Simulation summary

Compound  Space group  System  Method  Result
Cu3TaS3Te  R3m  -  DFT-r2SCAN  shear modulus (Hill average) 26.85 GPa; Young's modulus (Hill average) 66.42 GPa; elastic constant C11 72.37 GPa; elastic constant C12 20.19 GPa; elastic constant C13 29.96 GPa
tetragonal TaPd  #129  -  SCAN  density of states within about 0.2 eV of the Fermi level 0.493 states/eV per atom; mean Fermi velocity 4.985 10⁵ m/s
orthorhombic PNO  #24  -  r²SCAN-L  calculated band gap 5.40 eV
Pt4Cu3Al  I4/mmm  -  OFR2  volume 13.5 Å³ per atom
triclinic NiCO5  #1  parallel magnetic moments  DFT (LDA)  magnetic moment 0.29 μB per atom
triclinic CuAgCdPbSe2Te2  #1  -  DFT-PBEsol  density of states within about 0.2 eV of the Fermi level 0.249 states/eV per atom
orthorhombic SiBi3O7  #20  -  MACE-MPA-0 (machine-learned potential)  lowest optical phonon at the zone centre (negative if imaginary) -32.26 cm⁻¹
monoclinic Li3NpS4  #15  -  DFT-PBEsol  magnetic moment 0.25 μB per atom